Simulation summary

## monoclinic Na<sub>3</sub>TaSeS<sub>3</sub> (space group Cm, #8)
HSE06 results
shear modulus (Hill average): 6.61 GPa
Young's modulus (Hill average): 18.07 GPa
highest zone-centre vibration of the computed cell: 433.0 cm⁻¹
energy of mixing from Na3TaS4 and Na3TaSe4 in the I-42m structure: 0.234 meV/atom
Poisson's ratio (Hill average): 0.368
longitudinal speed of sound in a polycrystal: 3.243 km/s

## tetragonal Ca<sub>3</sub>AgIn<sub>2</sub> (space group P4/mmm, #123)
HSE06 results
density of states within about 0.4 eV of the Fermi level: 0.445 states/eV per atom

## monoclinic IrSbP (space group P2<sub>1</sub>/c, #14)
r2SCAN results
lattice constant a: 6.245 Å
lattice constant b: 6.191 Å
lattice constant c: 6.264 Å
density: 10.23 g/cm³
mean distance to the nearest neighbour: 2.421 Å
β of the conventional cell: 112.4 °

## PdNiF6 (space group R-3), +1.5% shear strain between [0001] and [11-20]
r²SCANh results
largest spin moment on one atom: 1.781 μB